With hybrid DFT (HSE06), we obtain for C6H13CdNO9 [P2_1, no. 4] a calculated bandgap energy of 6.40 eV.